{"formula": "Sr3GaPO7", "sg": "P63mc", "case": "on the lattice of Ba3GaPO7", "xc": "r2SCAN", "remark": "doubtful", "hole mass (harmonic mean over directions) [m_e]": 2.806}
{"formula": "GeSiS2Se2", "sg": "C2", "case": "uniaxial strain ε = +0.5% along [001]", "xc": "PBEsol", "hole mass (harmonic mean over directions) [m_e]": 1.042, "energy relative to the unstrained cell [meV/atom]": 0.053, "uniaxial stress, positive in tension [GPa]": 0.135}